## amorphous SiO2 with 2.1 OSiMe3 and 2.1 OH per nm², O atom (in CH2O2; bonded to C, and to Si of the surface) of reacted HCOOH (turned into C2H5O2 (with CH3 from the slab, on Si)), areal coverage of 0.69 per square nanometer
HSE06 ΔSCF on r2SCAN+rVV10 geometries results
remark: not checked against measurements; one small patch, and a learned potential made the glass; the surface is metastable, as it has a lower form; other products may be lower
O 1s XPS chemical shift referenced to the O atom bonded to C in the free HCOOH molecule: -2.25 eV

## CH2C(C)CCHCHC* fragmentation step giving CCHCHC* + CH2CC* on an Ru(0001) slab
harmonic transition-state theory on rev-vdW-DF2 results
remark: this method missed its lab check on barriers
log₁₀ of the forward rate constant kf (s⁻¹) at 200 °C: 6.3
log₁₀ of the forward rate constant kf (s⁻¹) at 300 °C: 7.6
log₁₀ of the forward rate constant kf (s⁻¹) at 400 °C: 8.5
log₁₀(k_−1/s⁻¹), reverse step, per site with θ = 1 for each reacting adsorbate, T = 300 °C: 3.4

## α-Al2O3 (R-3c, No. 167), Cr_Al, total spin moment of 2 μB in the +1 charge state and 3 μB in the 0 charge state
HISS + one-dimensional multiphonon theory with HSE06 coupling results
remark: such values missed their lab check badly, and real capture can be far faster
direct MPE hole capture cross section at room temperature (initial charge 0): 1.1e-16 cm²

## aqueous conversion of [VO2(C2H4O2)(H2O)3]⁺ (distorted octahedral, singlet, ligand bound by 1 carboxyl O, protonated at carboxyl O) to [VO(C2H3O2)(OH)(H2O)2]⁺ (octahedral, singlet, ligand bound by 2 carboxyl O), balanced by liquid water; ligand, in any protonation state: acetate
LC-ωPBE-D3(BJ)/SMD//B3LYP-D4 with no outer waters results
remark: not checked against measurements
ΔG° at 25 °C: 8.0 kJ mol⁻¹

## CH3N_ads → CH3_ads + N_ads on aluminum-terminated theta-phase CuAl2(001)
harmonic transition-state theory on r2SCAN+rVV10//rev-vdW-DF2 results
remark: the same calculation in rev-vdW-DF2 missed its lab check on barriers
log₁₀ of the forward rate constant kf (s⁻¹) at 200 °C: -5.4
log₁₀ of the forward rate constant kf (s⁻¹) at 300 °C: -2.1
log₁₀ of the forward rate constant kf (s⁻¹) at 400 °C: 0.3
log₁₀(k_−1/s⁻¹), reverse step, per site with θ = 1 for each reacting adsorbate, T = 300 °C: -4.2

## gas-phase ion-pair formation e⁻ + 1,3-C4H6 → CH2CHCCH2⁺ + H⁻ + e⁻, parent molecule: 1,3-butadiene
r2SCAN-D4//ωB97X-D3(BJ) results
remark: not checked against measurements
0 K thermochemical threshold energy: 10.92 eV

## bare TiN(100) slab, octylphosphonic acid adsorbed, 1.78 nm² surface unit cell
transition-state theory on optB88-vdW//r2SCAN+rVV10 results
remark: not checked against measurements; crowded by its periodic images; the adsorbed molecule has all but reacted
molecular desorption activation energy from the local Arrhenius slope at 250 °C: 2.01 eV
log10 of the molecular desorption rate constant in s⁻¹ at 150 °C: -1.1
log10 of the molecular desorption rate constant in s⁻¹ at 250 °C: 3.5
log10 of the molecular desorption rate constant in s⁻¹ at 350 °C: 6.6
log10 of the molecular desorption rate constant in s⁻¹ at 450 °C: 8.8

## Zr→Ni substitution (Zr in place of Ni) at the Σ3 (112)[1-10] symmetric tilt GB in CsCl-structure NiAl, areal solute density 1/0.80 nm⁻²
r²SCAN results
remark: not checked against measurements
impurity segregation energy at the most favourable site with respect to a substitutional lattice site in bulk NiAl (negative = exothermic): -0.97 eV

## wurtzite Al0.67Sc0.33N with Ga on 50% of the cation sites, stress-free, one quasi-random Ga24Sc16Al8N48 cell
HSE results
remark: this method missed its lab check
calculated energy gap (counting any defect levels): 4.0 eV

## dissociative electron ionisation of an isolated SeF5 molecule giving neutral SeF4, F⁺ and 2 outgoing electrons
B2GP-PLYP-D3(BJ)//ωB97X-D3(BJ) results
remark: not checked against measurements
0 K thermochemical threshold energy: 18.53 eV

## gaseous PbCl3, name: lead trichloride
ωB97M-V without VV10//ωB97X-D3(BJ) results
permanent dipole moment: 2.53 D

## •N=Si2 center near the Si3N4 interface with polar Al0.25Ga0.75N surfaces, 2.4 Å into the amorphous Si3N4 from interface 2, the N face, (000-1), of Al0.25Ga0.75N against Si3N4, total charge 0, reaction: N• + H2 → N-H + H
RPBE + transition-state theory with a kT/h prefactor results
remark: one path at one site in one model; an end point may not be fully relaxed; the end differs between HSE06 and r2SCAN; not checked against measurements
log10(k_rev/s⁻¹) with zero-point energy correction at 125 °C: 5.4
log10(k_rev/s⁻¹) with zero-point energy correction at 400 °C: 8.7

## step Al(C2H5)(ad) + H(ad) → Al(ad) + C2H6(ad) on the Al termination of RuAl(100)
harmonic transition-state theory on r2SCAN+rVV10//rev-vdW-DF2 results
remark: the same calculation in rev-vdW-DF2 missed its lab check on barriers
log₁₀(k_−1/s⁻¹), reverse step, per site with θ = 1 for each reacting adsorbate, T = 300 °C: -1.8

## the gas-phase ion-pair formation e⁻ + CH2FCH2F → CH2FCH2⁺ (rearranged) + F⁻ + e⁻, parent molecule: 1,2-difluoroethane
CCSD(T)//ωB97X-D3(BJ) results
remark: not checked against measurements
0 K thermochemical threshold energy: 9.15 eV

## amorphous Si3N4 with 4.3 NH2 and 4.3 NH per nm², carrying the product of Mo(C6H6)2 → Mo(C6H6)* + C6H6, reaction Mo(C6H6)* + H2 → MoH(C6H6)* + H* (with that H on an atom that held the fragment, with further changes of bonds), 1.16 nm² supercell, gas pressure 10 Pa
transition-state theory on r2SCAN+rVV10 results
remark: not checked against measurements; a lower path may exist; includes a rearrangement of the surface; its edge-sharing tetrahedra may be unusually reactive; one patch of a glass that a learned potential made; the adsorbed molecule has a nearly broken bond; the precursor's own reaction is doubtful; the slab has a lower form
Arrhenius parameter Ea for the rate constant from the adsorbed state at 250 °C: 1.45 eV
log10 A (s⁻¹), reaction from the adsorbed state, 250 °C: 13.0
log10 of the forward rate constant from the adsorbed state (s⁻¹) at 250 °C: -1.0
log₁₀ of the forward reaction rate per surface site (s⁻¹) at 250 °C, back reaction ignored: -10.2

## reconstructed clean β-Ga2O3(010) surface after replacement of 5.1 O atoms per nm² with 2 Br each, reaction O(surface) + Br2(g) → 2 Br(surface) + 1/2 O2(g), surface unit cell of 1.37 nm²
HSE06//r2SCAN+rVV10 results
remark: not checked against measurements; a rebuilt layer, which a real surface needn't reach
avg. reaction energy, zero to current coverage: -0.19 eV

## diamond cubic Si, (C_Si + As_Si) complex, ground-state structure at each charge state q
r²SCAN results
remark: the pair may not be bound
acceptor level (0/−) above Ev: 0.63 eV
pressure derivative of the (0/-1) level position above the valence-band maximum: -4 meV/GPa
pressure coefficient of the (0/-1) transition level relative to the conduction band, as depth below the CBM: -13 meV/GPa

## bare rutile SnO2(110), ordered monolayer of the thiol C4H10S (R-SH → RS* + H*, R = butyl, H* on a surface anion)
rev-vdW-DF2 results
remark: this kind of calculation missed its lab check; sensitive to the slab's thickness; at one density or more, the slab's gap closes, so charge may pass between its sides
most favourable monolayer density in terms of energy per molecule (of 2.33, 3.11 and 4.66): 2.33 molecules/nm²

## hydroxylated m-HfO2(-111) surface (OH coverage: 2.3 nm⁻² terminal, 2.3 nm⁻² bridging), band of the bend of OH bonded to two Hf (the 4th highest in wavenumber of 4 such; one mode per cell) at the reacting site after the step O-H* + WF6 → O-WF5* + HF, 1.3 nm² supercell
GGA-PBEsol results
remark: not checked against measurements; the product may have lower forms; rough, from few k-points
IR intensity per cell summed over both in-plane directions: 140 km/mol

## C2H5C5H4 overlayer on Co–Si-terminated CoSi(100), 1.56 nm² surface supercell
rev-vdW-DF2 results
φ (coverage 0.6 nm⁻²): 4.41 eV
mean Bader charge per adsorbate at 0.6 per nm²: -0.59 e
φ (coverage 1.3 nm⁻²): 4.16 eV
mean Bader charge per adsorbate at 1.3 per nm²: -0.63 e
φ (coverage 1.9 nm⁻²): 4.06 eV
mean Bader charge per adsorbate at 1.9 per nm²: -0.65 e

## gas-phase reaction TaCl4(StBu) → TaCl4 + StBu
a collision-limit estimate on ωB97M(2)//PBE0-D3(BJ) results
remark: not checked against measurements
log10 of an upper bound on the high-pressure rate constant in s⁻¹ at 200 °C: -9.9
log10 of an upper bound on the high-pressure rate constant in s⁻¹ at 300 °C: -4.7
log10 of an upper bound on the high-pressure rate constant in s⁻¹ at 400 °C: -1.1

## gaseous SF3
ωB97M-V//PBE0-D3(BJ) results
ground-state multiplicity: 2

## first transition state in the aqueous cleavage of the Si-O bond of Si(CH3)(OH)2-OSi(OH)3 (a cluster model of a low-k organosilicate) by F⁻, 3 further explicit waters, etchant at 1 mol/L, associative path; at this point: Si-F forms
B3LYP-D4/C-PCM results
silicon–oxygen separation along the bond to the leaving group: 1.654 Å
magnitude of the imaginary frequency ν‡: 116 cm-1
forming Si–F bond distance: 2.093 Å
entering group–reaction centre–leaving group angle: 84 °

## gas-phase reaction Al(N(CH3)2)2F → AlH(N(CH3)2)F + CH3NCH2
optB88-vdW//PBE0-D3(BJ) results
remark: the same calculation in ωB97M-V missed its lab check on main-group barriers
activation enthalpy at 298 K (one step): 152.4 kJ mol⁻¹